First-principles data

optB88-vdW gives a (11-20) film of PdAuSnSb (about 8 Å thick, with In for the outermost Sn) an E_vac − E_F of 4.68 eV. optPBE-vdW gives the YMg₅Ba₄ (110) surface (P4/mmm) (t_film = 11.6 Å) an E_vac − E_F of 2.82 eV. r²SCAN+SOC gives the Pd₆Sb₂P (101̄0) surface (P6̄2m) (t_film = 18.0 Å) an E_vac − E_F of 4.65 eV. DFT (PBEsol) predicts that the Ni₅Rh₄Cr₄ (110) surface (I4/m) (t_film = 6.5 Å) has an E_vac − E_F of 4.40 eV. HSE06 hybrid DFT gives a slab cut parallel to the (110) plane of VTiO₄ (~14 Å slab cut parallel to {112} of the tetragonal parent structure, with Se occupying the outermost O sites) an E_vac − E_F of 5.72 eV. HISS gives the Ga₃In (100) surface (I4/mmm) (t_film = 8.1 Å) (remark: doubtful) an E_vac − E_F of 4.22 eV. HSE06 hybrid DFT gives the In₃Ag₂RhLa₃ (101̄0) surface (P6̄2m) (t_film = 13.0 Å) an E_vac − E_F of 2.67 eV. mBEEF gives the NiRhNb (010) surface (Amm2) (t_film = 5.4 Å) (remark: doubtful: the cell's symmetry or starting geometry may have kept it from a lower structure) an E_vac − E_F of 4.40 eV.